First-principles data

crystal  symmetry  system  theory  remark  result
ordered Ga0.5Al0.5P  P-4m2  -  PBE+D3(BJ)  without LO-TO splitting  highest zone-center phonon 441 cm-1
rock-salt cerium monoxide  -  -  DFT-PBEsol  doubtful  density of states within about 0.2 eV of the Fermi level 1.254 states/eV per atom
CoRhFe2  Cmmm  +0.5% biaxial strain in the (100) plane  DFT-PBE  -  density of states within about 0.2 eV of the Fermi level 0.825 states/eV per atom; spin polarisation near the Fermi level -67.11 %; largest spin moment on one atom 3.011 μB
ordered InSe0.5S0.5  P3m1  at 4.5 GPa  PBE0@PBE  -  theoretical smallest direct gap 2.096 eV